crystal & symmetry & system & method & remark & result \\
\hline
In5GaNAs5 & Cm & - & DFT-PBEsol & - & computed band gap 0.00 eV \\
Sc2Te3 & Fmm2 & - & PET-OMAD-S (machine-learned potential) & doubtful: it includes the strain energy of another functional's geometry & formation energy -1.20 eV per atom \\
Lu$_{3}$Ru$_{2}$Zn$_{4}$ & C2/m & cell parameters taken from La$_{3}$Ru$_{2}$Zn$_{4}$ & SG4 & - & computed band gap 0.00 eV \\
Hg$_{3}$Be$_{2}$S$_{5}$ & R3m & - & PET-OMat-S (machine-learned potential) & - & volume 21.5 Å³ per atom \\